Simulation summary

PET-OMAD-S+D3(BJ) (machine-learned potential) gives rhombohedral ordered Sc₀.₇₅In₀.₂₅N [R3̄m, No. 166] (-1.5% uniaxial deformation along [0001]) an energy relative to the unstrained cell of 2.740 meV/atom and a uniaxial stress, positive in tension of -5.127 GPa.

PET-OMat-S (machine-learned potential) gives monoclinic HfO₂ [P2₁/c, No. 14] ((001) biaxial strain, ε_∥ = +4.5%, ε_⊥ = 0) an energy relative to the unstrained cell of 65.42 meV/atom and a mean in-plane stress, positive in tension of 16.29 GPa.